DFT results

At the r2SCAN level, AlOF (space group Pnma) shows a shear elastic modulus of 65 GPa and a Young modulus of 160 GPa.
At the r2SCAN level, Hf3AlC2 MAX phase (space group P63/mmc) shows a shear elastic modulus of 131 GPa and a Young modulus of 311 GPa.
At the r2SCAN level, ordered Ge$_{0.125}$Si$_{0.875}$ (space group P$\bar{4}$3m) shows a shear elastic modulus of 67 GPa and a Young modulus of 163 GPa.
At the r2SCAN level, SrAs$_2$P (space group C2/m) shows a shear elastic modulus of 22 GPa and a Young modulus of 58 GPa.
According to r2SCAN, Cs$_2$MgSn (space group Cmcm) has a shear elastic modulus of 5 GPa and a Young modulus of 13 GPa.
At the r2SCAN+rVV10 level, Ga$_4$GeSb$_2$Se (space group I$\bar{4}$2m) shows a shear elastic modulus of 35 GPa and a Young modulus of 87 GPa.
At the r2SCAN level, Ni3ZnSi2 (space group P1) shows a shear elastic modulus of 77 GPa and a Young modulus of 204 GPa.
According to r2SCAN, chalcopyrite BeGeAs$_2$ has a shear elastic modulus of 58 GPa and a Young modulus of 140 GPa.